Computed values

* clean (0001) facet of Ru, reaction Ru(tmm)(CO)3 → Ru(tmm)(CO)2* + CO* (Ru(tmm)(CO)3 = tricarbonyl(trimethylenemethane)ruthenium) at a full inhibitor layer of trichloro(propyl)silane (bound by Si(nPr)Cl3 → SiC3H7Cl* + 2 Cl*; 1.3 per nm²), less one molecule per cell,, 1.57 nm² surface unit cell: r2SCAN+rVV10 (remark: the inhibitors move aside, over an unknown barrier) shorter reacting Ru–C bond distance at the saddle point 2.51 angstrom, longer of the two reacting Ru-C distances at the TS 2.74 angstrom